First-principles data

## TaTiN2 (P-6m2)
BLYP results
remark: doubtful: it includes the strain energy of another functional's geometry
energy difference ΔE with respect to the Imm2 arrangement having 62% dissimilar-atom pairs: -13.96 meV per atom